Calculated properties

Crystal	Symmetry	Functional	Calculated band gap E_g [eV]
Y3Mg2CrS8	R-3m	hybrid DFT (HSE06)	2.30
SrAl2Si2O8	P-3c1	hybrid DFT (HSE06)	6.57
TiCr₄Al	F4̄3m	DFT (r2SCAN)	0.00
Mg8IrCu2	C2/m	DFT (r2SCAN)	0.00
KCuThSeS₂	Cmcm	hybrid DFT (HSE06)	2.76
SrCaZrTiO6	F-43m	DFT (r2SCAN)	2.94
rhodochrosite (manganese carbonate)	-	hybrid DFT (HSE06)	5.41
K₅CuO₂Se	P4/mmm	hybrid DFT (HSE06)	2.64
NaCu₂CoF₆	P1	hybrid DFT (HSE06)	0.26
Ba2CrCl6	P21/c	hybrid DFT (HSE06)	3.44
K₂LiInAs₂	Cmce	hybrid DFT (HSE06)	1.42
SrFeN₃	Cmcm	hybrid DFT (HSE06)	1.51